{"compound": "near-interfacial O_i defect in a heterostructure of a-Al2O3 on bixbyite In2O3(001)", "system": "0.0 Å into the amorphous Al2O3 from interface 2, bonded to 2 Al + 1 O at charge +2, bonded to 4 In at charge -2", "method": "HSE06 hybrid DFT", "remark": "one site in one model; a metastable level; this method missed its lab check", "thermodynamic charge transition level ε(+1/0) above the valence-band maximum of bixbyite In2O3 [eV]": 1.06, "transition level below conduction band of bixbyite In2O3 (+1/0) [eV]": 1.54, "(+1/0) charge transition level above the a-Al2O3 VBM [eV]": 0.59, "conduction band minimum of amorphous Al2O3 minus the (+1/0) charge transition level [eV]": 4.85}